Simulation summary

Formula  Space group  Case  Theory  Remark  Result
Mg3CdS4  P-43m  -  DFT (LDA)  -  calculated maximum bandgap in the neighbourhood of the Fermi energy 2.425 eV; calculated gap between the highest occupied and lowest unoccupied levels 2.425 eV
monoclinic Pb2HgO2Cl2  C2/m, #12  (110)-oriented surface, 7.3 Å thick  hybrid DFT (HSE06)  -  valence band maximum below the vacuum level 7.47 eV
tetragonal ordered CoGa0.75Al0.25  P4/mmm, #123  (110)-oriented surface, 10.0 Å thick  HISS  -  mean density of states in a window of roughly ±0.2 eV centred on EF 0.302 states/eV per atom
tetragonal Cu2ZnHfS4  P-42m, #111  -  DFT-PBEsol  -  K0 85 GPa
orthorhombic Cs2MgBrCl3  Immm, #71  -  DFT (r2SCAN)  -  atomic volume 33.2 A^3/atom
tetragonal Y2SiS  I4_1/amd, #141  neutral sulfur self-interstitial, calculated in a cell of 32 atoms  DFT (LDA)  -  mean density of states in a window of roughly ±0.4 eV centred on EF 0.262 states/eV per atom
β-ZnP2  P21/c  Bi substituting for Zn (site 1 of 2), 1 in 16  BLYP  doubtful: it includes the strain energy of another functional's geometry  ΔE_sub 3.44 eV
TiNbAlN  P-6m2  neutral Ti interstitial, 32-atom cell, from the pure elements  PET-OMAD-S (machine-learned potential)  -  E_form 3.40 eV